Simulation summary

Compound & System & Functional & Longest distance from La to its first shell of neighbours [Å] & Change in volume [%] \\
\hline
fergusonite lanthanum niobate & external pressure of 4 GPa & DFT-PBEsol & 2.529 & -2.877 \\